At the PBE+D3(BJ) level, Sn4Se5S3 (Cm, No. 8) (uniaxially strained by +4.5% along [001]) (remark: doubtful) shows a static permittivity of 17.2.
According to DFT (PBEsol), Mg2SSe (Cm, No. 8) has a density of 2.731 g/cm³, a mean distance to the nearest neighbour of 2.480 Å, a lattice constant a of 15.00 Å, a lattice constant b of 4.120 Å, a lattice constant c of 9.729 Å and a β of the conventional cell of 104.4 °.
At the DFT (PBE) level, cubic perovskite SrNbO3 (Pm-3m) (at 5 GPa) (remark: doubtful) shows a density of states within about 0.2 eV of the Fermi level of 0.242 states/eV per atom.
At the PBEsol+D3 level, Al2B4N5P (Amm2) shows a theoretical band gap of 0.88 eV.
At the DFT-LDA level, tungsten nitride (WN) (P6_3mc, No. 186) (remark: doubtful: the average over energy may be far from the value at the Fermi level itself, and can even change the other way) shows a density of states within about 0.4 eV of the Fermi level of 0.383 states/eV per atom.
At the DFT (PBE) level, iridium platinum oxide (IrPtO4) (Cmmm, No. 65) shows a longest distance from O to its first shell of neighbours of 2.039 Å.
At the SevenNet-0 (machine-learned potential) level, Li6CdGa5 (P3m1) shows a volume of 15.9 Å³/atom.
At the DFT (PBEsol) level, a nanosheet of HfSSe shows a theoretical smallest direct gap of 0.590 eV.